The band of the Si-O stretch of OH bonded to Si (mixed with the motion of the slab's own bonds; the higher in wavenumber of 2 such; one mode per cell) at the reacting site after the step O-H* + Mo(NtBu)2(NMe2)2 → O-Mo(NtBu)2(NMe2)* + HNMe2 on alpha-cristobalite SiO2 (101) surface carrying 4.9 × 10¹⁴ single silanols/cm² (slab model with a cell area of 1.6 nm²) was studied in DFT (PBEsol) (remark: not checked against measurements; the product may have lower forms), where its infrared band strength per cell for out-of-plane polarisation equals 41 km/mol.

Within DFT (PBEsol), the band of the antisymmetric Si-N stretch of NH bonded to two Si (one mode per cell) at the reacting site after the step N-H* + SiMe3(NMe2) → N-SiMe3* + HNMe2 on Si(100)-(2×1) with coadsorbed NH2 and H (one pair per dimer, all NH2 along one edge of the dimer row) (slab model with a cell area of 1.2 nm²) (remark: not checked against measurements; the product may have lower forms) is found to have an infrared band strength per cell for out-of-plane polarisation of 110 km/mol.